Simulation summary

Q: What does r²SCAN give for a free-standing (100) nanofilm (thickness 2.41 nm) of CoSi (No. 198) (44 atomic layers, both surfaces Co/Si-terminated and cut 0.87 Å above the next Co/Si plane, T = 300 K, transport along the higher-conductivity in-plane <100> direction, projected onto atomic spheres) (remark: magnetic here, unlike the bulk, perhaps spuriously; functionals differ widely on its moments)?
A: The fraction of the ballistic conductance carried by layer 7 from the top (Si) is 0.4 %, the fraction of the ballistic conductance carried by layer 8 from the top (Co) is 4.7 %, the fraction of the ballistic conductance carried by layer 9 from the top (Co) is 4.2 %, the fraction of the ballistic conductance carried by layer 10 from the top (Si) is 0.2 %, the fraction of the ballistic conductance carried by layer 11 from the top (Si) is 0.2 % and the fraction of the ballistic conductance carried by layer 12 from the top (Co) is 2.9 %.

Q: What does r²SCAN give for an unsupported Ø 0.95 nm nanowire with [100] axial orientation, made of AlPt (No. 198) (24-atom Al12Pt12 repeat unit, axial transport at 300 K, atomic-sphere projection) (remark: very sensitive to the Fermi level)?
A: The fraction of the ballistic conductance carried by undercoordinated atoms is 79.0 %.

Q: What does r²SCAN give for a free-standing (100) nanofilm (thickness 0.63 nm) of Mo (No. 229) (4 atomic planes, ordered array of 10.1 H adatoms per nm² on the upper surface, at 300 K, current flow in the [001] direction, resolved by projecting onto atom-centered spheres)?
A: The fraction of the ballistic conductance carried by the adsorbed H atoms is 0.5 %, the fraction of the ballistic conductance carried by layer 1 from the top is 26.8 %, the fraction of the ballistic conductance carried by layer 2 from the top is 17.8 %, the fraction of the ballistic conductance carried by layer 3 from the top is 14.4 % and the fraction of the ballistic conductance carried by layer 4 from the top is 40.5 %.

Q: What does r²SCAN give for a free-standing 0.77 nm thick (100) film of Ir (Fm-3m) (4 atomic layers, with 6.7 O atoms/nm² adsorbed in an ordered layer on the top face, 300 K, current along [011], by projection on atomic spheres)?
A: The fraction of the ballistic conductance carried by the adsorbed O atoms is 4.3 %, the fraction of the ballistic conductance carried by layer 1 from the top is 26.4 %, the fraction of the ballistic conductance carried by layer 2 from the top is 21.4 %, the fraction of the ballistic conductance carried by layer 3 from the top is 20.8 % and the fraction of the ballistic conductance carried by layer 4 from the top is 27.1 %.